Computed values

Measurements on Ti2O (P-3m1) find a = 2.959 Å (anti-CdI2 type, 298 K).
Q: What does r2SCAN give for anti-CdI2-type Ti2O?
A: The lattice constant a is 2.953 angstrom and the lattice constant c is 4.810 angstrom.

Task: estimate the PBEsol result for a Gd atom occupying an In lattice site in cubic indium telluride (InTe) (space group Fm-3m) (sublattice concentration 1/16).
Answer: lattice constant a 6.187 angstrom, doped-site bond distance d_avg, averaged over the 6 nearest neighbours 3.069 angstrom and relative change in mean atomic volume 1.460 %

Q: What does r2SCAN give for Ta5WAl2C4 (space group P-3m1)?
A: The lattice constant a is 3.080 angstrom and the lattice constant c is 19.13 angstrom.

Q: What does r2SCAN give for Zn substituting for Cd in FrCdCl3 (space group Pm-3m) (1 in 8)?
A: The lattice constant a is 5.257 angstrom, the doped-site bond distance d_avg, averaged over the 6 nearest neighbours is 2.523 angstrom and the relative change in mean atomic volume is -1.568 %.

Task: estimate the r2SCAN result for a Cd atom occupying a vanadium lattice site in D022 Pt3V (sublattice concentration 1/8) (remark: doubtful).
Answer: lattice constant a 3.877 angstrom, lattice constant c 7.926 angstrom, doped-site bond distance d_avg, averaged over the 12 nearest neighbours 2.826 angstrom and relative change in mean atomic volume 1.172 %

Q: What does r2SCAN give for orthorhombic Ta5W6Mo intermetallic (space group Immm)?
A: The lattice constant a is 4.551 angstrom, the unit cell dimension b is 6.428 angstrom and the lattice constant c is 13.62 angstrom.

Task: estimate the r2SCAN result for tetragonal TaCo8 intermetallic (space group I4/mmm).
Answer: lattice constant a 7.607 angstrom and lattice constant c 3.544 angstrom

Task: estimate the r2SCAN result for a Hf atom occupying a Sc lattice site in cubic scandium rhodium germanide (Sc4Rh7Ge6) (space group Im-3m) (sublattice concentration 1/8).
Answer: lattice constant a 8.121 angstrom, doped-site bond distance d_avg, averaged over the 12 nearest neighbours 2.892 angstrom and relative change in mean atomic volume -0.039 %

Task: estimate the r2SCAN result for tetragonal strontium zinc gallium silicide (Sr2Zn3Ga4Si) (space group P-4m2).
Answer: lattice constant a 4.320 angstrom and lattice constant c 10.75 angstrom

Task: estimate the r2SCAN result for an Au atom occupying a Ta lattice site in M'-type TaLuO4 (sublattice concentration 1/4).
Answer: lattice constant a 5.034 angstrom, unit cell dimension b 5.547 angstrom, lattice constant c 5.287 angstrom, doped-site bond distance d_avg, averaged over the 6 nearest neighbours 2.013 angstrom and relative change in mean atomic volume 2.382 %

Q: What does r2SCAN give for monoclinic MnNa2SiO4 (space group Pc)?
A: The lattice constant a is 5.319 angstrom, the unit cell dimension b is 5.624 angstrom and the lattice constant c is 8.741 angstrom.

Q: What does r2SCAN give for monoclinic Ni4Ti3Ge2Si2 (space group C2/m)?
A: The lattice constant a is 7.352 angstrom, the unit cell dimension b is 12.28 angstrom and the lattice constant c is 3.729 angstrom.

Task: estimate the r2SCAN result for orthorhombic Al4PAsSb2 (space group Pmm2).
Answer: lattice constant a 4.150 angstrom, unit cell dimension b 8.303 angstrom and lattice constant c 5.888 angstrom

Task: estimate the PBEsol result for a Fe atom occupying a Co lattice site (site 5 of 7) in trigonal CoCu intermetallic (space group P3m1) (14.3% Fe substitution).
Answer: lattice constant a 2.474 angstrom, lattice constant c 28.84 angstrom, doped-site bond distance d_avg, averaged over the 12 nearest neighbours 2.500 angstrom and relative change in mean atomic volume 0.500 %

Q: What does r2SCAN give for an Al atom occupying a Cd lattice site in monoclinic silver cadmium tin selenide (Ag2CdSnSe4) (space group Pm) (sublattice concentration 1/4)?
A: The lattice constant a is 6.985 angstrom, the unit cell dimension b is 4.286 angstrom, the lattice constant c is 7.455 angstrom, the doped-site bond distance d_avg, averaged over the 4 nearest neighbours is 2.411 angstrom and the relative change in mean atomic volume is -1.350 %.

Task: estimate the PBEsol result for Cd substituting for Sc in ScMnAsO (space group P4/nmm) (1 in 8).
Answer: lattice constant a 3.713 angstrom, lattice constant c 8.101 angstrom, doped-site bond distance d_avg, averaged over the 4 nearest neighbours 2.419 angstrom and relative change in mean atomic volume 2.104 %

Q: What does r2SCAN give for orthorhombic Ba2SrPd4Bi3 intermetallic (space group C222)?
A: The lattice constant a is 6.912 angstrom, the unit cell dimension b is 6.921 angstrom and the lattice constant c is 11.47 angstrom.

Q: What does r2SCAN give for a Na atom occupying a Ca lattice site in hexagonal CaFe2Ni3 intermetallic (space group P6/mmm) (sublattice concentration 1/6)?
A: The lattice constant a is 5.059 angstrom, the lattice constant c is 3.818 angstrom, the doped-site bond distance d_avg, averaged over the 18 nearest neighbours is 3.079 angstrom and the relative change in mean atomic volume is -0.529 %.

Task: estimate the r2SCAN result for a Pd atom occupying a Rh lattice site in orthorhombic Ir2Rh intermetallic (space group Immm) (sublattice concentration 1/9).
Answer: lattice constant a 2.712 angstrom, unit cell dimension b 3.833 angstrom, lattice constant c 8.116 angstrom, doped-site bond distance d_avg, averaged over the 12 nearest neighbours 2.729 angstrom and relative change in mean atomic volume 0.276 %

When GeCu2O4 (I41/amd) is measured, a = 5.593, c = 9.396 Å (hausmannite type, X-ray diffraction).
Q: What does r2SCAN give for tetragonal spinel GeCu2O4?
A: The lattice constant a is 5.571 angstrom.

Task: estimate the PBEsol result for orthorhombic Co2Ni3Cu2Al7 intermetallic (space group Amm2).
Answer: lattice constant a 2.854 angstrom, unit cell dimension b 4.075 angstrom, lattice constant c 28.65 angstrom, ρ_calc 6.080 g/cm3, mean nearest-neighbour distance 2.464 angstrom and mean bond length at the Co site for 8-fold coordination 2.467 angstrom

Task: estimate the r2SCAN result for a W atom occupying a Ti lattice site (next to 4 Co, 1 Ir and 9 Ti) in tetragonal Ti4IrCo intermetallic (space group P4/mmm) (sublattice concentration 1/16).
Answer: lattice constant a 3.031 angstrom, lattice constant c 9.690 angstrom, doped-site bond distance d_avg, averaged over the 14 nearest neighbours 2.847 angstrom and relative change in mean atomic volume -0.076 %

Q: What does r2SCAN give for a F atom occupying an O lattice site (2-fold site) in monoclinic AuAsO3 (space group C2/m) (sublattice concentration 1/24)?
A: The lattice constant a is 4.999 angstrom, the unit cell dimension b is 8.451 angstrom, the lattice constant c is 6.397 angstrom, the doped-site bond distance d_avg, averaged over the 2 nearest neighbours is 2.014 angstrom and the relative change in mean atomic volume is 2.103 %.

Task: estimate the r2SCAN+rVV10 result for TiMo2NbSe8 (space group Pmm2).
Answer: lattice constant a 3.380 angstrom, unit cell dimension b 12.87 angstrom and lattice constant c 5.892 angstrom

Task: estimate the r2SCAN result for a 2D slab of Pt3S2Se4.
Answer: lattice constant a 3.643 angstrom, unit cell dimension b 18.93 angstrom and thickness d from the bottommost to the topmost atom 2.848 angstrom

Q: What does r2SCAN give for tetragonal TiNi6Zn intermetallic (space group P4/mmm)?
A: The lattice constant a is 5.038 angstrom and the lattice constant c is 3.528 angstrom.

Q: What does r2SCAN give for a Nb atom occupying a Ta lattice site in tetragonal TaVW4Mo2 intermetallic (space group P-4m2) (sublattice concentration 1/4)?
A: The lattice constant a is 4.462 angstrom, the lattice constant c is 6.313 angstrom, the doped-site bond distance d_avg, averaged over the 8 nearest neighbours is 2.747 angstrom and the relative change in mean atomic volume is 0.002 %.

Task: estimate the rVV10 result for a S atom occupying a Br lattice site (site 2 of 2) in monoclinic iron zirconium bromide (FeZrBr6) (space group C2/m) (sublattice concentration 1/24).
Answer: lattice constant a 6.572 angstrom, unit cell dimension b 11.39 angstrom, lattice constant c 6.209 angstrom, doped-site bond distance d_avg, averaged over the 2 nearest neighbours 2.331 angstrom and relative change in mean atomic volume -1.224 %

Q: What does r2SCAN give for an Ir atom occupying a Cu lattice site in beta-CuPd (sublattice concentration 1/16)?
A: The lattice constant a is 2.988 angstrom, the doped-site bond distance d_avg, averaged over the 8 nearest neighbours is 2.625 angstrom and the relative change in mean atomic volume is 0.843 %.

Q: What does r2SCAN give for tetragonal NbAu2Zn3 intermetallic (space group P4/mmm)?
A: The lattice constant a is 2.875 angstrom, the lattice constant c is 11.42 angstrom, the ρ_calc is 12.02 g/cm3, the mean nearest-neighbour distance is 2.774 angstrom and the shortest interatomic distance is 2.760 angstrom.

Q: What does HSE06 give for SrTe2 (space group I4/mcm)?
A: The lattice constant a is 7.033 angstrom, the lattice constant c is 8.469 angstrom, the ρ_calc is 5.436 g/cm3, the mean nearest-neighbour distance is 2.997 angstrom and the shortest interatomic distance is 2.773 angstrom.

Task: estimate the r2SCAN result for trigonal AlGa5N3As3 (space group P31m).
Answer: lattice constant a 6.176 angstrom, lattice constant c 5.995 angstrom, ρ_calc 5.386 g/cm3, mean nearest-neighbour distance 2.090 angstrom and shortest interatomic distance 1.955 angstrom